First-principles data

We ran r2SCAN meta-GGA on a (1 0 0)-oriented surface of Heusler InMnCu2 (terminated by a half layer of Cu, with MnIn beneath) and found that its work function is 4.4 eV.
When a (1 1 0)-oriented surface of Co4TiMg in F-43m, #216 (terminated by 2 Co, with MgTiCo2 beneath) is calculated with r2SCAN meta-GGA, the work function is 4.0 eV.